DFT results

Task: estimate the DFT-HSE06 result for HgMg₂SeTe₂ (space group #8).
Answer: density 5.086 g/cm³, mean distance to the nearest neighbour 2.677 Å, lattice constant a 14.84 Å, lattice constant b 4.498 Å, lattice constant c 6.305 Å and β of the conventional cell 115.1 °

Q: What does rSCAN give for InSc₂YN₄ (space group #111)?
A: The energy of mixing from YSc3N4 and YIn3N4 in the P-43m structure is -2.371 meV/atom.